First-principles data

monoclinic Br8CeRb2Sr (space group P2/m, monoclinic)
functional: HSE
calculated E_g (direct): 1.89 eV
calculated band gap with SOC: 1.70 eV
calculated lowest direct energy gap with spin–orbit effects: 1.71 eV